- wurtzite aluminum nitride, aluminum-site vanadium, charge +1, spin 1/2, about Cs symmetry, nucleus: Al with 4 N at 1.88 to 1.93 Å, 3.13 Å from the atom with the most spin, mean of 2 alike: HSE (remark: sensitive to the k-mesh; the isotropic part lacks core polarization) principal ²⁷Al hyperfine value (smallest in size) 8.20 MHz, principal ²⁷Al hyperfine value (middle in size) 8.89 MHz, principal ²⁷Al hyperfine value (largest in size) 12.1 MHz